Computed values

O3 Pr1 Rh1 [No. 62] by r²SCAN -> electrons per atom (filled shells, Pr 5d) 1.2, band centre from the valence band top (filled shells, Pr 5d) -4.40 eV, electrons per atom (filled shells, Rh 4d) 7.3, band centre from the valence band top (filled shells, Rh 4d) -2.76 eV, electrons per atom (filled shells, O 2p) 4.9, band centre from the valence band top (filled shells, O 2p) -4.01 eV
Rh5 V1 Zr6 [No. 71] by r²SCAN -> electrons per atom (filled shells, Zr 4d) 2.9, band centre from the Fermi level (filled shells, Zr 4d) -2.75 eV, electrons per atom (filled shells, V 3d) 3.8, band centre from the Fermi level (filled shells, V 3d) -1.77 eV, electrons per atom (filled shells, Rh 4d) 8.3, band centre from the Fermi level (filled shells, Rh 4d) -3.21 eV
KCoSnO4 [P2/m] by r2SCAN+U -> electrons per atom (filled shells, Sn 5p) 0.8, band centre from the valence band top (filled shells, Sn 5p) -3.89 eV, electrons per atom (filled shells, O 2p) 5.0, band centre from the valence band top (filled shells, O 2p) -2.43 eV
Ga4 In3 Sn2 [No. 2] by r²SCAN -> electrons per atom (filled shells, Ga 4p) 2.0, band centre from the Fermi level (filled shells, Ga 4p) -3.78 eV, electrons per atom (filled shells, Sn 5s) 1.5, band centre from the Fermi level (filled shells, Sn 5s) -6.70 eV, electrons per atom (filled shells, Sn 5p) 2.3, band centre from the Fermi level (filled shells, Sn 5p) -3.28 eV